Calculated properties

crystal & system & method & remark & lower limit of log_10[R$_{uptake}$(Mo(110))/R$_{uptake}$(SiO$_2$)] at 150 °C & lower limit of log_10[R$_{uptake}$(Mo(110))/R$_{uptake}$(SiO$_2$)] at 250 °C & lower limit of log_10[R$_{uptake}$(Mo(110))/R$_{uptake}$(SiO$_2$)] at 350 °C & upper bound on log10 of the uptake-rate ratio, Mo(110) to SiO$_2$, at 150 °C & upper bound on log10 of the uptake-rate ratio, Mo(110) to SiO$_2$, at 250 °C & upper bound on log10 of the uptake-rate ratio, Mo(110) to SiO$_2$, at 350 °C \\
\hline
bare molybdenum(110) versus amorphous SiO$_2$, OH coverage 4.1 nm⁻² & initial uptake of bis(tert-butylimido)bis(dimethylamido)molybdenum after the inhibitor aniline (100 Pa; a layer with a one-molecule gap in each cell wherever it stays), partial pressure of the precursor: 10 Pa & transition-state theory on r²SCAN+rVV10 (no better than guessing on published processes) & this method missed its lab check on sticking probabilities; first steps on ideal surfaces, not a film's selectivity; one patch of a glass that a learned potential made; the limits are for a further step that takes 1 s or no time; the slab has a lower form; this approach missed its lab check on selectivity; uptake on Mo(110) is rough; uptake on SiO2 may be too high & -2.2 & -6.3 & -9.0 & 0.0 & -1.0 & -2.4 \\